Simulation summary

crystal, symmetry, functional, remark, highest optical phonon frequency at Γ [cm-1]
Cd4HgSTe4, R3m, Stillinger-Weber (force field), without LO-TO splitting, 331